Computed values

compound	system	theory	remark	result
AlN	Y–vacancy defect pair (Y_Al–Va_Al), charge -1, spin 1, about Cs symmetry, nucleus: Al with 4 N at 1.87 to 1.89 Å, 1.88 Å from the atom with the most spin, mean of 2 alike	r2SCAN on HSE06 geometries	-	net spin on the atom (in its Voronoi cell) 0.002 electrons
a (111) superlattice of rock-salt MgO and ZnO	2 and 1 cation planes in turn, stress-free, space group P-3m1	r2SCAN+rVV10	not checked against measurements	computed band gap 3.92 eV